DFT results

formula & symmetry & case & functional & remark & result \\
\hline
Ta3Mo3Si8 & No. 38 & - & rMS-RPBEl & - & D(E) averaged from about 0.4 eV below to about 0.4 eV above EF 0.313 states/eV per atom \\
Y6AuSe5 & No. 12 & point defect P(Se) (site 3 of 3), dopant: P, 6.67% & SCAN+rVV10 & - & D(E) averaged from about 0.4 eV below to about 0.4 eV above EF 0.361 states/eV per atom \\
La2PdCu3 & No. 69 & - & BEEF-vdW & - & D(E) averaged from about 0.4 eV below to about 0.4 eV above EF 0.651 states/eV per atom \\
C14 Nb2Ni3Si & - & point defect Va(Nb) (q = 0), supercell size: 36 atoms & HSE06 & - & D(E) averaged from about 0.4 eV below to about 0.4 eV above EF 0.795 states/eV per atom \\
Y3Al4Ge2 & No. 157 & point defect Ga(Ge), 1/6 substitution & PBEsol & - & D(E) averaged from about 0.4 eV below to about 0.4 eV above EF 0.432 states/eV per atom \\
Sc4S & R-3m & P substituting for S, 1 in 7 & LDA & - & D(E) averaged from about 0.4 eV below to about 0.4 eV above EF 1.410 states/eV per atom \\
LaRhCoAs2 & No. 129 & - & MS0 & - & D(E) averaged from about 0.4 eV below to about 0.4 eV above EF 0.436 states/eV per atom \\
RuIr6Ga & No. 123 & point defect Ge(Ga), 1/4 substitution & r2SCAN & - & D(E) averaged from about 0.4 eV below to about 0.4 eV above EF 0.641 states/eV per atom \\
HfNb2V3N6 & P3m1 & Sb substituting for Nb (site 2 of 2), 1 in 8 & r2SCAN & - & D(E) averaged from about 0.4 eV below to about 0.4 eV above EF 0.380 states/eV per atom \\
CuCdZn2O4 & No. 156 & - & TPSS & - & D(E) averaged from about 0.4 eV below to about 0.4 eV above EF 0.356 states/eV per atom; spin polarization near the Fermi level -49.03 %; largest atomic spin magnetic moment 0.573 Bohr magnetons \\
TiNb2Sb & P42/mmc & neutral Ti-on-Nb antisite, 32-atom cell & MS0 & - & D(E) averaged from about 0.4 eV below to about 0.4 eV above EF 1.047 states/eV per atom \\
Hf2Ta2Se7Te & Pm & - & rVV10 & - & D(E) averaged from about 0.4 eV below to about 0.4 eV above EF 0.404 states/eV per atom \\
Mn2PtNi9 & No. 65 & - & r2SCAN & - & D(E) averaged from about 0.4 eV below to about 0.4 eV above EF 0.828 states/eV per atom; spin polarization near the Fermi level -52.03 %; largest atomic spin magnetic moment 3.629 Bohr magnetons \\
CoNi7Ge4 & No. 6 & point defect Va(Ni) (q = 0) (site 5 of 7), supercell size: 24 atoms & HSE06 & - & D(E) averaged from about 0.4 eV below to about 0.4 eV above EF 0.292 states/eV per atom \\
Ti2NbN3 & Immm & W substituting for Ti, under -2% of biaxial strain in the (010) plane, 10% W & PBEsol & - & D(E) averaged from about 0.4 eV below to about 0.4 eV above EF 0.378 states/eV per atom \\
Sc8C3O & No. 166 & - & HSE06 & - & D(E) averaged from about 0.4 eV below to about 0.4 eV above EF 0.425 states/eV per atom \\
MgIrZn2 & No. 139 & point defect Pt(Ir), 1/9 substitution & r2SCAN & - & D(E) averaged from about 0.4 eV below to about 0.4 eV above EF 0.320 states/eV per atom \\
CuBi4Te7 & No. 164 & point defect Sn(Bi) (site 2 of 2), 1/12 substitution & rVV10 & - & D(E) averaged from about 0.4 eV below to about 0.4 eV above EF 0.539 states/eV per atom \\
RhPt3Zn4 & P4/mmm & Mg substituting for Zn, 1 in 16 & PBEsol & - & D(E) averaged from about 0.4 eV below to about 0.4 eV above EF 0.253 states/eV per atom \\
L12-ordered Fe3Pt & - & point defect Hf(Fe), 1/24 substitution & r2SCAN+rVV10 & doubtful: the cells may differ in a second way, such as a distortion that only some of them made, so their differences needn't come from the stated change & D(E) averaged from about 0.4 eV below to about 0.4 eV above EF 0.708 states/eV per atom; spin polarization near the Fermi level -68.88 %; net spin magnetization integrated over the cell 69.86 Bohr magnetons; largest atomic spin magnetic moment 3.286 Bohr magnetons \\
YTaGe & No. 129 & point defect Sb(Ge), 1/8 substitution & HISS & - & D(E) averaged from about 0.4 eV below to about 0.4 eV above EF 0.604 states/eV per atom \\
Zn2Pt16Si9 & No. 1 & widely separated impurity pair & r2SCAN & - & D(E) averaged from about 0.4 eV below to about 0.4 eV above EF 0.234 states/eV per atom \\
W2Fe3P & P63/mmc & neutral Fe-on-P antisite, 36-atom cell & PBEsol & - & D(E) averaged from about 0.4 eV below to about 0.4 eV above EF 1.222 states/eV per atom; spin polarization near the Fermi level -19.89 %; net spin magnetization integrated over the cell 13.14 Bohr magnetons; largest atomic spin magnetic moment 0.788 Bohr magnetons \\
NiSeS & P213 & Co substituting for Ni, 1 in 8 & r2SCAN & doubtful: the average over energy may be far from the value at the Fermi level itself, and can even change the other way & D(E) averaged from about 0.4 eV below to about 0.4 eV above EF 0.682 states/eV per atom \\
Ni8AgCu4Sn3 & Pmmm & Ga substituting for Ni (next to 2 Ag, 4 Cu, 4 Ni and 2 Sn), 1 in 16 & PBEsol & - & D(E) averaged from about 0.4 eV below to about 0.4 eV above EF 0.495 states/eV per atom \\
TaWMo2N4 & No. 164 & point defect Bi(Mo), 1/8 substitution & HSE06 & - & D(E) averaged from about 0.4 eV below to about 0.4 eV above EF 0.297 states/eV per atom \\
Pd3Ni4 & No. 160 & - & r2SCAN & - & D(E) averaged from about 0.4 eV below to about 0.4 eV above EF 1.024 states/eV per atom; spin polarization near the Fermi level -67.12 %; largest atomic spin magnetic moment 1.070 Bohr magnetons \\
Ti8N4O & No. 115 & point defect N(i) (q = 0), supercell size: 26 atoms & SCAN & - & D(E) averaged from about 0.4 eV below to about 0.4 eV above EF 0.541 states/eV per atom \\
Y2Pt2Pd4B & No. 139 & point defect Va(Pd) (q = 0), supercell size: 36 atoms & HSE06 & - & D(E) averaged from about 0.4 eV below to about 0.4 eV above EF 0.277 states/eV per atom \\
Ti8PbO9 & No. 160 & middle dopant pair & PBEsol & - & D(E) averaged from about 0.4 eV below to about 0.4 eV above EF 0.306 states/eV per atom; pair interaction energy (negative = attractive) -0.740 eV \\
HfTi3Ni3Si5 & No. 6 & point defect Va(Si) (q = 0) (next to 2 Hf, 6 Si and 4 Ti), supercell size: 24 atoms & r2SCAN+SOC & - & D(E) averaged from about 0.4 eV below to about 0.4 eV above EF 0.661 states/eV per atom \\
Zr5AlSn2 & C2/c & - & optB88-vdW & - & D(E) averaged from about 0.4 eV below to about 0.4 eV above EF 0.995 states/eV per atom \\